Simulation summary

Formula, Space group, System, Theory, Remark, Surface formation energy [J m⁻²]
(010) monoclinic N6TiY5 surface, #12, 15.1 Å thick film, LDA, doubtful: it includes the strain energy of another functional's geometry, 2.21
(11-20) trigonal Ga3N2P surface, #156, 6.8 Å thick film, r²SCAN+D3(BJ)-ATM, -, 0.91
(11-20) trigonal calcium nitride surface, #164, 11.5 Å thick film, r²SCAN+rVV10, -, 1.28
(010) monoclinic Cu2S5Sr2U surface, #12, 5.9 Å thick film, PET-OMat-S+D3(BJ) (machine-learned potential), -, 1.11
(001) orthorhombic In2PtSc surface, #63, 11.4 Å thick film, HSE06, doubtful: it includes the strain energy of another functional's geometry, 1.31
HgBi2, P-3m1, "(10-10) surface, 15.6 Å film", PBEsol, -, 0.45
(100) tetragonal F2O3Sr2Ti surface, #129, 7.5 Å thick film, BEEF-vdW, doubtful: it includes the strain energy of another functional's geometry, 0.51
PtCu3, I4/mmm, "(100) surface, 5.6 Å film", r²SCAN+SOC, -, 1.87
ScHf2N3, P-3m1, "(10-10) surface, 8.2 Å film", r²SCAN+SOC, doubtful: it includes the strain energy of another functional's geometry, 3.10
(11-20) rhombohedral Au3RbSi surface, #160, 17.0 Å thick film, LDA, doubtful: it includes the strain energy of another functional's geometry, 0.73
Au4CuGa, Cmmm, "(010) surface, 10.9 Å film", r2SCAN, -, 0.86
(001) orthorhombic AuCu3In surface, #74, 12.7 Å thick film, GAM, doubtful: it includes the strain energy of another functional's geometry, 1.19
CaAg2Ga2, P4/nmm, "(100) surface, 8.6 Å film", SevenNet-0 (machine-learned potential), -, 0.63
La3CSb, P63/mmc, "(10-10) surface, 12.1 Å film", HSE06, doubtful: it includes the strain energy of another functional's geometry, 0.55
SrHN, Pnma, "(001) surface, 11.1 Å film", PET-OMat-S (machine-learned potential), -, 0.35
(10-10) trigonal Ag2LaLiP2 surface, #164, 11.1 Å thick film, PET-OMAD-S (machine-learned potential), -, 1.09
(010) monoclinic Al5As2P2Sb surface, #8, 4.0 Å thick film, PET-OMAD-S (machine-learned potential), -, 0.68
(110) tetragonal HfMgPdZr surface, #99, 11.5 Å thick film, HISS, doubtful: it includes the strain energy of another functional's geometry, 1.71
(11-20) rhombohedral Ca2Ga2Mg2Sr surface, #166, 7.3 Å thick film, PET-OMat-S (machine-learned potential), -, 0.61
(001) cubic Bi5Se8 surface, #216, 6.0 Å thick film, r²SCAN+D4+SOC, doubtful: it includes the strain energy of another functional's geometry, 0.21
CsK2CdF5, Immm, "(010) surface, 9.6 Å film", r2SCAN, -, 0.52
(110) cubic AlCoRh2 surface, #225, 8.3 Å thick film, rMS-RPBEl, doubtful: it includes the strain energy of another functional's geometry, 2.01
(11-20) trigonal BaO6RhTa surface, #149, 7.9 Å thick film, LDA, doubtful: it includes the strain energy of another functional's geometry, 0.90
ScHf4Rh5, P4/mmm, "(110) surface, 9.2 Å film", r2SCAN, -, 1.56
(010) orthorhombic MoTaW2 surface, #44, 6.7 Å thick film, PBEsol, -, 3.42
(110) monoclinic Co2Hf3Si4 surface, #12, 7.1 Å thick film, HSE06, doubtful: it includes the strain energy of another functional's geometry, 2.12
(100) tetragonal Au3Hf2 surface, #129, 7.0 Å thick film, PBEsol, -, 2.12
(100) orthorhombic Al2InP2Sb surface, #44, 12.3 Å thick film, PBEsol+D3(BJ), doubtful: it includes the strain energy of another functional's geometry, 0.92
(100) tetragonal AlAu2CaGa surface, #129, 4.3 Å thick film, HSE06, doubtful: it includes the strain energy of another functional's geometry, 0.88
(010) orthorhombic GeO4Si surface, #65, 12.3 Å thick film, SevenNet-l3i5 (machine-learned potential), -, 1.04
(001) monoclinic NiTi surface, -, 9.3 Å thick film, WC, doubtful: it includes the strain energy of another functional's geometry, 1.92
(11-20) rhombohedral CMn2Zn surface, #166, 5.6 Å thick film, r2SCAN, doubtful, 2.03